Computed values

crystal; system; method; remark; result
bilayer of GaSe-type GaInTe2 (Te-Ga-In-Te from the bottom) in AbbA AbbA stacking; sites lettered from the bottom, anions in capitals; r2SCAN+rVV10; not checked against measurements; "energy difference ΔE from the AbbA BccB stacking order 90.29 meV per unit cell; interlayer separation measured between the facing planes of atoms 4.277 angstrom; dipole potential step (upper vacuum relative to lower vacuum) -209.0 mV"
parallel bilayer of GaSe-type AlTe in AbbA AbbA stacking; sites lettered from the bottom, anions in capitals; LDA; not checked against measurements; "energy difference ΔE from the AbbA BccB stacking order 71.05 meV per unit cell; interlayer separation measured between the facing planes of atoms 4.178 angstrom"
bilayer of GaSe-type Ga2SSe (Se-Ga-Ga-S from the bottom) on GaSe midway between AbbA BccB and AbbA CaaC stacking; sites lettered from the bottom, anions in capitals, strained to a common lattice; LDA; not checked against measurements; "energy difference ΔE from the AbbA BccB stacking order 13.32 meV per unit cell; interlayer separation measured between the facing planes of atoms 3.259 angstrom; dipole potential step (upper vacuum relative to lower vacuum) -223.4 mV"